compound  system  functional  remark  result
amorphous 1:4:1 indium-gallium-zinc oxide  nearest metal to an H on metal at an O vacancy holding one H (charge -1; with two electrons trapped on metals)  LAK on r²SCAN geometries  such values missed their lab check; a learned potential made the glass; some sites may ionize in a larger cell; some sites include a lasting rearrangement of the glass; most sites are probably less stable than at charge +1  mean absolute ⁷¹Ga quadrupolar coupling constant C_Q over 19 sites where that atom is Ga 23.0 MHz; smallest absolute ⁷¹Ga NQCC (C_Q) across 19 sites where that atom is Ga 9.0 MHz; maximum absolute ⁷¹Ga quadrupolar coupling constant C_Q among 19 sites where that atom is Ga 38.9 MHz; 1σ dispersion of the absolute quadrupole coupling constant C_Q of gallium-71 over 19 sites occupied by gallium 8.5 MHz; mean ⁷¹Ga NQCC magnitude C_Q, averaged over the 13 sites bonded to 3 O and 1 H 22.9 MHz; mean ⁷¹Ga NQCC magnitude C_Q, averaged over the 6 sites bonded to 4 O and 1 H 23.1 MHz
amorphous In-Ga oxide (In:Ga = 1:1)  nearest metal to an H on metal at an O vacancy holding two H (charge +2)  HSE06 on r²SCAN geometries  such values missed their lab check; a learned potential made the glass; some sites aren't minima in HSE06  mean absolute ⁷¹Ga quadrupolar coupling constant C_Q over 7 sites where that atom is Ga 19.5 MHz; smallest absolute ⁷¹Ga NQCC (C_Q) across 7 sites where that atom is Ga 10.0 MHz; maximum absolute ⁷¹Ga quadrupolar coupling constant C_Q among 7 sites where that atom is Ga 26.6 MHz; 1σ dispersion of the absolute quadrupole coupling constant C_Q of gallium-71 over 7 sites occupied by gallium 6.5 MHz
amorphous In-Ga-Zn oxide (In:Ga:Zn = 4:2:3)  nearest metal to an H on metal at an O vacancy holding one H (charge -1; with two electrons trapped on metals)  HSE06 on r²SCAN geometries  such values missed their lab check; a learned potential made the glass; some sites may ionize in a larger cell; some sites include a lasting rearrangement of the glass; most sites are probably less stable than at charge +1  mean absolute ⁷¹Ga quadrupolar coupling constant C_Q over 8 sites where that atom is Ga 23.0 MHz; smallest absolute ⁷¹Ga NQCC (C_Q) across 8 sites where that atom is Ga 15.9 MHz; maximum absolute ⁷¹Ga quadrupolar coupling constant C_Q among 8 sites where that atom is Ga 31.1 MHz; 1σ dispersion of the absolute quadrupole coupling constant C_Q of gallium-71 over 8 sites occupied by gallium 5.7 MHz
amorphous 2:3:1 indium-gallium-zinc oxide  metal with a share of the trapped electrons at an O vacancy holding one H (charge -1; with two electrons trapped on metals)  HSE06 on r²SCAN geometries  such values missed their lab check; a learned potential made the glass; some sites may ionize in a larger cell; some sites aren't minima in HSE06; some sites include a lasting rearrangement of the glass; most sites are probably less stable than at charge +1  mean absolute ⁷¹Ga quadrupolar coupling constant C_Q over 24 sites where that atom is Ga 21.7 MHz; smallest absolute ⁷¹Ga NQCC (C_Q) across 24 sites where that atom is Ga 7.9 MHz; maximum absolute ⁷¹Ga quadrupolar coupling constant C_Q among 24 sites where that atom is Ga 36.3 MHz; 1σ dispersion of the absolute quadrupole coupling constant C_Q of gallium-71 over 24 sites occupied by gallium 7.8 MHz
amorphous 1:1:2 indium-gallium-zinc oxide  nearest metal to an H on metal at an O vacancy holding one H (charge -1; with two electrons trapped on metals)  LAK on r²SCAN geometries  such values missed their lab check; a learned potential made the glass; most sites may ionize in a larger cell; some sites include a lasting rearrangement of the glass; most sites are probably less stable than at charge +1  mean absolute ⁷¹Ga quadrupolar coupling constant C_Q over 10 sites where that atom is Ga 15.6 MHz; smallest absolute ⁷¹Ga NQCC (C_Q) across 10 sites where that atom is Ga 3.8 MHz; maximum absolute ⁷¹Ga quadrupolar coupling constant C_Q among 10 sites where that atom is Ga 29.3 MHz; 1σ dispersion of the absolute quadrupole coupling constant C_Q of gallium-71 over 10 sites occupied by gallium 7.2 MHz
amorphous InGaZnO₄  nearest metal to an H on metal at an O vacancy holding one H (charge -1; with two electrons trapped on metals)  LAK on r²SCAN geometries  such values missed their lab check; a learned potential made the glass; most sites may ionize in a larger cell; some sites aren't minima in HSE06; some sites include a lasting rearrangement of the glass; most sites are probably less stable than at charge +1  mean absolute ⁷¹Ga quadrupolar coupling constant C_Q over 24 sites where that atom is Ga 20.5 MHz; smallest absolute ⁷¹Ga NQCC (C_Q) across 24 sites where that atom is Ga 7.9 MHz; maximum absolute ⁷¹Ga quadrupolar coupling constant C_Q among 24 sites where that atom is Ga 36.4 MHz; 1σ dispersion of the absolute quadrupole coupling constant C_Q of gallium-71 over 24 sites occupied by gallium 7.9 MHz; mean ⁷¹Ga NQCC magnitude C_Q, averaged over the 13 sites bonded to 3 O and 1 H 20.9 MHz; mean ⁷¹Ga NQCC magnitude C_Q, averaged over the 10 sites bonded to 4 O and 1 H 20.0 MHz
amorphous 4:1:1 indium-gallium-zinc oxide  nearest metal to an H on metal at an O vacancy holding one H (charge +1)  r2SCAN  such values missed their lab check; a learned potential made the glass  mean absolute ⁷¹Ga quadrupolar coupling constant C_Q over 6 sites where that atom is Ga 17.4 MHz; smallest absolute ⁷¹Ga NQCC (C_Q) across 6 sites where that atom is Ga 9.0 MHz; maximum absolute ⁷¹Ga quadrupolar coupling constant C_Q among 6 sites where that atom is Ga 29.0 MHz; 1σ dispersion of the absolute quadrupole coupling constant C_Q of gallium-71 over 6 sites occupied by gallium 8.3 MHz
amorphous 10:1:1 indium-gallium-zinc oxide  nearest metal to an H on metal at an O vacancy holding one H (charge +1)  LAK on r²SCAN geometries  such values missed their lab check; a learned potential made the glass; some sites aren't minima in HSE06  mean absolute ⁷¹Ga quadrupolar coupling constant C_Q over 6 sites where that atom is Ga 12.4 MHz; smallest absolute ⁷¹Ga NQCC (C_Q) across 6 sites where that atom is Ga 6.7 MHz; maximum absolute ⁷¹Ga quadrupolar coupling constant C_Q among 6 sites where that atom is Ga 18.6 MHz; 1σ dispersion of the absolute quadrupole coupling constant C_Q of gallium-71 over 6 sites occupied by gallium 5.0 MHz
amorphous In-Ga oxide (In:Ga = 1:5)  metal with a share of the trapped electrons at an O vacancy holding one H (charge -1; with two electrons trapped on metals)  LAK on r²SCAN geometries  such values missed their lab check; a learned potential made the glass; some sites may ionize in a larger cell; some sites aren't minima in HSE06; some sites include a lasting rearrangement of the glass; most sites are probably less stable than at charge +1  average absolute C_Q of ⁷¹Ga, 6 sites with 4 O neighbours 18.2 MHz